Computed values

DFT (PBEsol) run on Tl2O, neutral Tl vacancy in a sheet, 36-atom cell, O-rich finished: formation enthalpy = 0.46 eV
DFT (PBEsol) run on (11-20)-oriented Si3C surface (#160), 4.9 Å slab finished: surface energy σ = 1.18 J m⁻²